Computed values

* formation of the Ni(CO)₂⁻ product ion from gas-phase Ni(CO)₂(N₂)⁻ by N₂ loss: ωB97M-V//ωB97X-D3(BJ) (remark: not checked against measurements; the double hybrid and the other functionals disagree) dissociation energy D_0 0.62 eV
* gas-phase dissociation MoCp2H2⁻ → MoCpH2⁻ + Cp: ωB97M-V//ωB97X-D3(BJ) (remark: not checked against measurements; the double hybrid and the other functionals disagree; the ion is at best metastable) dissociation energy D_0 3.26 eV
* unimolecular dissociation pathway YH₂(NH₂)⁻ → NH₂⁻ + YH₂ in vacuum: ωB97M-V//ωB97X-D3(BJ) (remark: not checked against measurements) dissociation energy D_0 4.21 eV
* splitting of HfF(NH₃)⁺ in vacuum into neutral HfF and the NH₃ cation: ωB97M-V//ωB97X-D3(BJ) (remark: not checked against measurements; spin-contaminated) dissociation energy D_0 5.10 eV
* the gas-phase dissociation SbH2(SMe)⁻ → SbH(SMe)⁻ + H: ωB97M-V//ωB97X-D3(BJ) (remark: not checked against measurements) dissociation energy D_0 1.45 eV
* reaction TeOF₄⁺(g) → TeOF₃⁺(g) + F(g): ωB97M-V//ωB97X-D3(BJ) (remark: not checked against measurements; unsure, as CCSD(T) disagrees; a ground state's spin is unsure) dissociation energy D_0 2.14 eV
* gas-phase dissociation GaMe(PH3)⁺ → Ga(PH3) + CH3⁺: ωB97M-V//ωB97X-D3(BJ) (remark: not checked against measurements) dissociation energy D_0 5.35 eV
* the gas-phase dissociation SnCl(NH2)3⁻ → Sn(NH2)3⁻ + Cl: ωB97M-V//ωB97X-D3(BJ) (remark: not checked against measurements) dissociation energy D_0 2.75 eV